Simulation summary

When a surface Al atom (bonded to 3 O, and to Ru of the adsorbate; 0.5 Å below the adsorbate-free surface's top heavy atom) beside intact adsorbed RuCp2 on bare amorphous Al2O3 (coverage 0.90 per nm²) is calculated with r2SCAN+rVV10 (remark: one small patch, and a learned potential made the glass; a bond of the surface opens), the min. Al-O bond distance is 1.72 angstrom, the length of the longest aluminum–oxygen bond is 1.80 angstrom and the d(Al–Ru_ads) is 2.64 angstrom.